DFT results

Formula	Symmetry	Functional	Result
SrMgBiI	R-3m	r²SCAN shifted to the HSE06 gap + spin-orbit coupling	refractive index at 589 nm (across c) 3.14; refractive index at 589 nm (along c) 3.01
C8H5F2N3S	P2_1/c	r²SCAN+rVV10 shifted to the HSE06 gap	refractive index at long wavelengths 1.89; electronic permittivity 3.56; refractive index at 589 nm 1.97; birefringence at long wavelengths 0.490; birefringence at 589 nm 0.596; Abbe number 13
Rh5IrPt4	P4/mmm	r2SCAN	nearest neighbours (Rh–Ir) 2.67 Å; nearest neighbours (Pt–Pt) 2.73 Å; nearest neighbours (Rh–Rh) 2.73 Å
Cu3InTiS4	P2_1/m	r2SCAN	nearest neighbours (Ti–S) 2.23 Å; nearest neighbours (Cu–S) 2.27 Å; nearest neighbours (In–S) 2.89 Å